DFT results

compound & space group & functional & remark & result \\
\hline
Ag2Al2SSe3 & C2 & DFT-r2SCAN & - & Γ-point frequency of the computational cell's topmost phonon branch 419.2 cm^-1 \\
Li2PbGeTe3Se & Cm & DFT-HSE06 & - & Γ-point frequency of the computational cell's topmost phonon branch 310.4 cm^-1 \\
K4Pt2SeS3 & C2 & DFT-r2SCAN & - & Γ-point frequency of the computational cell's topmost phonon branch 335.3 cm^-1; E_mix (ref. K2PtSe2 and K2PtS2, both Immm) 4.698 meV per atom \\
TaVO4 & I4_1md, No. 109 & MACE-MPA-0 (machine-learned potential) & - & Γ-point frequency of the computational cell's topmost phonon branch 815.7 cm^-1 \\
Sn2AlGeC3N & Pm, No. 6 & PET-OMat-S (machine-learned potential) & - & Γ-point frequency of the computational cell's topmost phonon branch 695.0 cm^-1; E_mix (ref. AlSn3C3N and AlGe3C3N, both Pm) 2.338 meV per atom \\
Zn2SSe & I-42d, No. 122 & DFT-PBEsol & - & Γ-point frequency of the computational cell's topmost phonon branch 314.0 cm^-1 \\
Sr2CaGeO & P4/mmm & DFT-PBEsol & - & Γ-point frequency of the computational cell's topmost phonon branch 374.4 cm^-1 \\
Ga3Al5O12 & P1, No. 1 & DFT-PBEsol & doubtful: the cell isn't fully relaxed & Γ-point frequency of the computational cell's topmost phonon branch 757.1 cm^-1; E_mix (ref. Ga2O3 and Al2O3, both Pbcn) 1.558 meV per atom \\
Pt3Cs2Se4 & Fmmm, No. 69 & BEEF-vdW & - & Γ-point frequency of the computational cell's topmost phonon branch 219.3 cm^-1 \\
Co3Ta & Fmmm, No. 69 & DFT-HSE06 & doubtful: the run may have ended in a false, metastable or unconverged electronic or spin state & Γ-point frequency of the computational cell's topmost phonon branch 275.8 cm^-1 \\
CdKSbBr3Cl3 & P1, No. 1 & DFT-r2SCAN & - & Γ-point frequency of the computational cell's topmost phonon branch 226.6 cm^-1; E_mix (ref. KCdSbCl6 and KCdSbBr6, both P312) -0.676 meV per atom \\
ZnPbCdMgSe4 & I-4, No. 82 & PET-OMAD-S+D3(BJ) (machine-learned potential) & - & Γ-point frequency of the computational cell's topmost phonon branch 281.2 cm^-1 \\
SnSiS4 & I-4, No. 82 & DFT-PBEsol & - & Γ-point frequency of the computational cell's topmost phonon branch 540.4 cm^-1; E_mix (ref. SiS2 and SnS2, both I-42d) -18.64 meV per atom \\
Y2HfP3 & I4/mmm & PET-OMat-S (machine-learned potential) & - & Γ-point frequency of the computational cell's topmost phonon branch 329.9 cm^-1 \\
PbSe & I4/mmm & BEEF-vdW & - & Γ-point frequency of the computational cell's topmost phonon branch 124.5 cm^-1 \\
NiMg2 & C2/m, No. 12 & SevenNet-l3i5 (machine-learned potential) & - & Γ-point frequency of the computational cell's topmost phonon branch 280.0 cm^-1 \\
Rh4Sc4TeS3 & P-43m, No. 215 & DFT-r2SCAN & - & Γ-point frequency of the computational cell's topmost phonon branch 293.2 cm^-1; E_mix (ref. ScRhTe and ScRhS, both F-43m) 40.00 meV per atom \\
LiCuGa2Se3S & P1 & DFT-HSE06 & - & Γ-point frequency of the computational cell's topmost phonon branch 384.9 cm^-1; E_mix (ref. LiCuGa2Se4 and LiCuGa2S4, both I-4) 3.578 meV per atom \\
Pt5Ag4 & I4/mmm & EAM (force field) & - & Γ-point frequency of the computational cell's topmost phonon branch 193.2 cm^-1 \\
defect stannite Ga2ZnS4 & - & DFT-HSE06 & - & Γ-point frequency of the computational cell's topmost phonon branch 365.8 cm^-1 \\
wurtzite CdTe & P6_3mc, No. 186 & DFT-PBEsol & - & Γ-point frequency of the computational cell's topmost phonon branch 153.4 cm^-1 \\
SnCdBr4 & C2/m, No. 12 & r2SCAN+rVV10 & - & Γ-point frequency of the computational cell's topmost phonon branch 163.3 cm^-1 \\
Mg4Ra2Se5S & C2, No. 5 & DFT-HSE06 & - & Γ-point frequency of the computational cell's topmost phonon branch 297.0 cm^-1; E_mix (ref. RaMg2S3 and RaMg2Se3, both Immm) 1.812 meV per atom \\
MoWS4 & Cm, No. 8 & GFN1-xTB (tight binding) & doubtful: it relaxed to a cell whose proportions differ from the given one's by over 8% & Γ-point frequency of the computational cell's topmost phonon branch 429.9 cm^-1 \\